{"formula": "amorphous Al₂O₃ surface at a coverage of 7.2 OH per nm²", "case": "C atom (bonded to 2 H, C and Al; C-C 1.54 Å, C-Al 2.02 Å) of intact adsorbed AlEt3, coverage 0.90 per nm²", "xc": "HSE06 ΔSCF on r2SCAN+rVV10 geometries", "remark": "its lab check passed, but had no case like this; one small patch, and a learned potential made the glass; the surface is metastable, as it has a lower form", "C 1s XPS binding energy referred to the vacuum level of the surface before adsorption and calibrated to a single measured peak [eV]": 288.14}
{"formula": "a Si dangling bond (backed by three Si) near the interface of Al2O3 on Si(001)", "case": "0.9 Å into the Si from interface 1, the upper (001) face of Si against Al2O3, total charge 0, reaction: Si• + HF → Si-F + H", "xc": "LC-ωPBE", "remark": "one path at one site in one model; the released atom ends up bonded, not free; more than one step, with one saddle converged; not checked against measurements", "Ea,rev [eV]": 0.63}
{"formula": "cuprite (Cu₂O)", "case": "Moᵢ center", "xc": "HSE06", "remark": "this charge state isn't settled", "minimum Mo–O interatomic distance in charge state 0 [Å]": 1.82}
{"formula": "gas-phase dissociation Cu(acac)(C2H4)⁺ → Cu(acac) + C2H4⁺", "case": "acac: acetylacetonato", "xc": "ωB97M-V//ωB97X-D3(BJ)", "remark": "not checked against measurements", "dissociation energy (T = 0 K) [eV]": 4.04}
{"formula": "an O vacancy with added 2 H near the interface of amorphous Al2O3 on amorphous InGaZnO4", "case": "6.6 Å into the amorphous InGaZnO4 from interface 2", "xc": "TASK", "remark": "one site in one model; one charge is only metastable; the glass itself may hold the carrier; the passivant doesn't stay bonded at the defect; a nearby site is lower; a lower state of another sort isn't counted; includes a wider rearrangement of the stack; an unsure charge correction; the same calculation in HSE06 missed its lab check", "defect level (+4/+3) above EV of a-InGaZnO₄ [eV]": 3.15}
{"formula": "bare Mo(110) following fluorine adsorption, 10.7 × 10¹⁴ cm⁻² F added", "case": "removal of one surface atom as Mo(g), 0.84 nm² cell", "xc": "r2SCAN+rVV10", "remark": "not checked against measurements; an upper bound", "ΔE_rem (minimum over sites found, any ligands supplied by the surface) [eV]": 6.13}
{"formula": "Ir(111) with a quarter monolayer of O adsorbed at fcc hollows in a (2×2) pattern", "case": "Si atom (bonded to 4 Cl) of intact adsorbed SiCl4, coverage 0.98 per nm²", "xc": "PBEsol ΔSCF on r2SCAN+rVV10 geometries", "remark": "its lab check passed, but had no case like this; at best metastable, as a reacted form is lower", "Si 2p3/2 binding energy (referenced to the Fermi level, calibrated to one measured line) [eV]": 102.96}
{"formula": "hydroxylated (-111) surface of monoclinic HfO₂ with 2.3 terminal OH/nm² and 2.3 bridging OH/nm²", "case": "band of the skeletal bend at C bonded to Mo and O (mixed with the skeletal bend at Mo bonded to five C and O; the 2nd highest in wavenumber of 3 such; one mode per cell) at the reacting site after the step Mo(CO)6 → Mo(CO)5* + CO, 1.3 nm² cell", "xc": "PBEsol", "remark": "not checked against measurements; the product may have lower forms; rough, from few k-points", "integrated IR absorption intensity per cell, summed over both in-plane polarisations [km/mol]": 6.9}
{"formula": "gaseous ZrCl(OMe)", "case": "name: chloro(methoxo)zirconium", "xc": "ωB97M-V//ωB97X-D3(BJ)", "remark": "not checked against measurements", "VDE of the anion [eV]": 1.16}
{"formula": "polar orthorhombic (Pca21) ZrO2 with Sn on 3.12% of the cation sites and uncompensated vacancies on 1.56% of the O sites", "case": "stress-free, one quasi-random Zr31SnO63 cell, single domain, axis 1 the long one and 3 along the polarization as counted from fluorite", "xc": "PBEsol", "remark": "not checked against measurements", "elastic tensor component C11 [GPa]": 347, "elastic tensor component C22 [GPa]": 350, "elastic tensor component C33 [GPa]": 347, "elastic tensor component C23 [GPa]": 117, "elastic tensor component C13 [GPa]": 103, "elastic tensor component C12 [GPa]": 133}
{"formula": "the reaction CH* → C* + H* on Rh(111)", "xc": "harmonic transition-state theory on optB88-vdW//rev-vdW-DF2", "remark": "the same calculation in rev-vdW-DF2 missed its lab check on barriers", "log10 k_fwd (s⁻¹) at 200 °C": 2.8, "log10 k_fwd (s⁻¹) at 300 °C": 4.6, "log10 k_fwd (s⁻¹) at 400 °C": 5.9, "log10 of the backward rate constant in site⁻¹ s⁻¹ at 300 °C and unit coverages": 6.9}
{"formula": "a-InZnO (In:Zn = 1:3)", "case": "Zn atom (bonded to 5 O at 2.00 to 2.17 Å), defect-free, quenched sample 3", "xc": "LAK on r2SCAN geometries", "remark": "such values missed their lab check; a learned potential made the glass", "zinc-67 quadrupolar coupling C_Q [MHz]": -4.0}